DFT results

According to ωB97X-V, the product complex of the gas-phase ligand exchange WOF4 + AlI3 → WOF3I + AlFI2 (singlet) has a length of the additional F-Al bond between the two reactants of 1.83 Å, a Mayer bond order of the extra fluorine–aluminum bond connecting the two reactant fragments of 0.60 and a total Hirshfeld charge of the reactant 1 fragment of -0.11 e.